{"compound": "CaOs2Si2", "space_group": "I4/mmm", "method": "r2SCAN", "enthalpy of formation [eV atom⁻¹]": -0.59}
{"compound": "Sr2MnO3Cl", "space_group": "P4/nmm", "system": "double counting: following, kelvin: 600", "method": "PBEsol+DMFT at 600 K, paramagnetic", "PM-phase electronic gap within DMFT [eV]": 1.0, "largest long-time local moment (z component, paramagnetic DMFT) [μ_B]": 3.8, "largest instantaneous local magnetic moment along one axis from DMFT [μ_B]": 3.93}